crystal & symmetry & system & method & remark & result \\
\hline
tungsten(IV) sulfide (WS2) & - & sheet, 2L, parallel, top-layer S over bottom-layer W & PBE+D3(BJ) & doubtful & IP 5.26 eV \\
titanium(IV) selenide (TiSe2) & - & sheet, 2L, parallel, top-layer Se over bottom-layer Ti & optB88-vdW & - & WF 5.68 eV \\
CsLuSe2 & R-3m, No. 166 & - & LAK & - & heat of formation -1.89 eV per atom \\
GaAlO3 & Cm & - & PBEsol & - & a 12.04 angstrom; unit-cell edge length b 2.984 angstrom; lattice constant c 5.738 angstrom; crystallographic density Dx 4.804 g/cm3; mean nearest-neighbor separation 1.827 angstrom; ∠(a, c) of the conventional cell 103.9 degrees \\
Cs2IBr & P4/mmm & 1 + 1 superlattice & PET-OMat-S (machine-learned potential) & - & mean atomic volume 47.1 Å3/atom \\
PtNi2Cu & P3m1 & - & PET-OMat-S (machine-learned potential) & - & heat of formation 0.02 eV per atom \\
In6PNAs4 & Pmm2 & 2 + 2 superlattice & PBE+D3 & - & computed E_gap 0.00 eV \\
CoPd & P-3m1, No. 164 & superlattice with 3/3 periodicity & PET-OMat-S (machine-learned potential) & - & mean atomic volume 13.3 Å3/atom \\